Computed values

Compound & System & Theory & Remark & Result \\
\hline
H3O⁺-assisted Si–O bond cleavage by HF in the low-k organosilicate cluster model Si(CH3)3-OH in aqueous solution & 3 further explicit waters, etchant at 1 mol/L, its parts already together, direct path with no adduct & ωB97M-V/SMD//B3LYP-D4 & this method missed its lab check & effective activation Gibbs energy at 25 °C (maximum rise above the lowest preceding minimum, reactants included) 53.4 kJ mol⁻¹; log10 of the pseudo-first-order Eyring rate constant per bond in s⁻¹ at 25 °C and 1 mol/L preassociated etchant 3.4 \\
HBr-mediated Ti–O bond scission in the TiO2 model cluster Ti(OH)3-OTi(OH)3 in water & 3 further explicit waters, etchant at 1 mol/L, its parts already together, a path on which the metal first binds the new group & ωB97M-V/C-PCM//B3LYP-D4 & this method missed its lab check; the metal has fewer neighbors than in many solids, so may react far more easily than its film; the metal may hold too few waters; ωB97M-V's barriers on metals are below measured ones; forms with a further bridge, which can be much lower, were left out & effective activation Gibbs energy at 25 °C (maximum rise above the lowest preceding minimum, reactants included) 59.8 kJ mol⁻¹; log10 of the pseudo-first-order Eyring rate constant per bond in s⁻¹ at 25 °C and 1 mol/L preassociated etchant 2.3 \\
the aqueous cleavage of the Si-N bond of Si(NH2)3-NHSiF3 (a cluster model of silicon nitride) by H3PO4 & 3 further explicit waters, etchant at 1 mol/L, an alternative to the lowest path found, associative path & LC-ωPBE-D3(BJ)/SMD//B3LYP-D4 & this method missed its lab check; ωB97M-V's Si-N barriers are far below those from measured etch rates & effective activation Gibbs energy at 25 °C (maximum rise above the lowest preceding minimum, reactants included) 130.5 kJ mol⁻¹ \\
aqueous oxidation of the Si-H bond of Si(OSiH3)2(SiH3)-H (a cluster model of silicon's native oxide) by peracetic acid & 3 further explicit waters, etchant at 1 mol/L, multistep oxidation & ωB97M-V/SMD//B3LYP-D4 & this method missed its lab check & effective activation Gibbs energy at 25 °C (maximum rise above the lowest preceding minimum, reactants included) 101.5 kJ mol⁻¹; decadic logarithm of the Eyring–Polanyi rate per bond in s⁻¹ at 25 °C with etchant at 1 mol dm⁻³ -5.0; log_10 of the per-bond second-order Eyring rate constant (M⁻¹ s⁻¹) at 25 °C in the dilute limit -5.0 \\
Si–O bond cleavage in Si(OH)2F-OSiH3 (SiO2 cluster model) by HF with HCl in aqueous solution & 3 further explicit waters, etchant at 1 mol/L, its parts already together, associative path & DLPNO-CCSD(T)/CBS//B3LYP-D4 plus ωB97M-V/SMD solvation & this method missed its lab check & effective activation Gibbs energy at 25 °C (maximum rise above the lowest preceding minimum, reactants included) 49.4 kJ mol⁻¹; log10 of the pseudo-first-order Eyring rate constant per bond in s⁻¹ at 25 °C and 1 mol/L preassociated etchant 4.1 \\
aqueous reaction of H2SO4 with Ti(OH)3-NHTi(OH)3 (a model cluster for the oxidised surface of titanium nitride) that breaks the Ti–N bond & 3 further explicit waters, etchant at 1 mol/L, its parts already together, a second alternative to the lowest path found, a path on which the metal first binds the new group & ωB97M-V/SMD//B3LYP-D4 & this method missed its lab check; the metal has fewer neighbors than in many solids, so may react far more easily than its film; the metal may hold too few waters; ωB97M-V's barriers on metals are below measured ones; forms with a further bridge, which can be much lower, were left out & effective activation Gibbs energy at 25 °C (maximum rise above the lowest preceding minimum, reactants included) 53.1 kJ mol⁻¹ \\
wet-etch reaction in which aqueous OH⁻ breaks the Ge-Ge bond of germanium modeled as a GeH(GeH3)2-GeH3 cluster & 3 further explicit waters, etchant at 1 mol/L, direct path with no adduct & LC-ωPBE-D3(BJ)/SMD//B3LYP-D4 & this method missed its lab check; ωB97M-V's barriers for Ge and SiGe are far above those from measured etch rates & effective activation Gibbs energy at 25 °C (maximum rise above the lowest preceding minimum, reactants included) 125.1 kJ mol⁻¹; decadic logarithm of the Eyring–Polanyi rate per bond in s⁻¹ at 25 °C with etchant at 1 mol dm⁻³ -9.1 \\
the aqueous cleavage of the Si-Ge bond of Si(GeH3)(OH)2-GeH3 (a cluster model of SiGe) by HF2⁻ with NH4⁺ & 3 further explicit waters, etchant at 1 mol/L, its parts already together, associative path & PBE0-D3(BJ)/SMD//B3LYP-D4 & this method missed its lab check; ωB97M-V's barriers for Ge and SiGe are far above those from measured etch rates & effective activation Gibbs energy at 25 °C (maximum rise above the lowest preceding minimum, reactants included) 45.5 kJ mol⁻¹; log10 of the pseudo-first-order Eyring rate constant per bond in s⁻¹ at 25 °C and 1 mol/L preassociated etchant 4.8 \\
aqueous cleavage of the Si-C bond of Si(OH)3-CH2SiH3 (a cluster model of SiC or SiCO) by two HF & 3 further explicit waters, etchant at 1 mol/L, its parts already together, an alternative to the lowest path found, dissociative path & r2SCAN-D4/SMD//B3LYP-D4 & this method missed its lab check; rough, as a constrained structure stands in for a saddle & effective activation Gibbs energy at 25 °C (maximum rise above the lowest preceding minimum, reactants included) 139.7 kJ mol⁻¹ \\
the aqueous cleavage of the Si-O bond of Si(CH3)(OH)2-OSiH3 (a cluster model of a low-k organosilicate) by water (helped by NH3) & 3 further explicit waters, etchant at 1 mol/L, associative path & r2SCAN-D4/SMD//B3LYP-D4 & this method missed its lab check & effective activation Gibbs energy at 25 °C (maximum rise above the lowest preceding minimum, reactants included) 62.7 kJ mol⁻¹; decadic logarithm of the Eyring–Polanyi rate per bond in s⁻¹ at 25 °C with etchant at 1 mol dm⁻³ 1.8 \\
H3PO4-facilitated water attack on cluster-modeled B2O3 (B(OH)2-OB(OH)2) with B-O bond rupture in an aqueous medium & 3 further explicit waters, etchant at 1 mol/L, associative path & LC-ωPBE-D3(BJ)/SMD//B3LYP-D4 & this method missed its lab check & effective activation Gibbs energy at 25 °C (maximum rise above the lowest preceding minimum, reactants included) 45.6 kJ mol⁻¹; decadic logarithm of the Eyring–Polanyi rate per bond in s⁻¹ at 25 °C with etchant at 1 mol dm⁻³ 4.8 \\
the aqueous cleavage of the Ta-O bond of TaO(OH)2-OTaO(OH)2 (a cluster model of Ta2O5) by H2O2 (keeping its O-O bond) & 3 further explicit waters, etchant at 1 mol/L, an alternative to the lowest path found, a path on which the metal first binds the new group & ωB97M-V/C-PCM//B3LYP-D4 & this method missed its lab check; the metal has fewer neighbors than in many solids, so may react far more easily than its film; the metal may hold too few waters; ωB97M-V's barriers on metals are below measured ones; forms with a further bridge, which can be much lower, were left out & effective activation Gibbs energy at 25 °C (maximum rise above the lowest preceding minimum, reactants included) 80.4 kJ mol⁻¹ \\